| Compound | Space group | System | Method | Result |
|---|---|---|---|---|
| Pb2O3 | P21/c | - | DFT-r2SCAN | electron Fröhlich coupling constant 2.87; polaronic binding energy of a conduction electron 134 meV; electron effective mass including polaronic renormalisation 3.6 m₀; valence-band Fröhlich constant 3.15; polaron binding energy Ep (holes) 146 meV; effective mass of the hole polaron 4.4 m₀ |
| In3SnO6 | R-3 | evaluated at temperature T = 300 K | DFT-r2SCAN | phonon frequency below which 50% of the heat is carried 47 cm-1; phonon frequency below which 90% of the heat is carried 131 cm-1 |
| ZnBeTe2 | I-42d | evaluated at temperature T = 600 K | r2SCAN+rVV10 | median phonon mean free path for heat conduction 84 nm; median speed of heat-carrying phonons 2.2 km s⁻¹; median relaxation time of heat-carrying phonons 40 ps |
| wadeite (K2ZrSi3O9) | - | - | DFT-r2SCAN | ωLO,max 1128 cm-1 |
| MgCdZn2Se4 | I-42m | - | r2SCAN and r2SCAN+rVV10 | largest linear electro-optic coefficient 2.60 pm/V; maximum electro-optic figure of merit n³r 36.0 pm/V; max. EO figure of merit n³r/εr (εr parallel to the field) 4.12 pm/V |
| Li3AlSiO5 | Pna2_1 | - | DFT-r2SCAN | ωLO,max 1096 cm-1 |
| Gd(NO3)(OH)2 | P21 | - | r2SCAN+rVV10 | first moment of the normalized gadolinium partial phonon density of states 135 cm-1; first moment of the normalized nitrogen partial phonon density of states 947 cm-1; first moment of the normalized hydrogen partial phonon density of states 1646 cm-1; first moment of the normalized oxygen partial phonon density of states 463 cm-1 |
| Ag2GeF8 | C2/m | - | DFT-HSE06 | ε∞ 2.80; real part of the refractive index 1.67; optical birefringence 0.240; below-gap reflectance 0.063; electronic polarizability αe 12.6 Å³ per formula unit |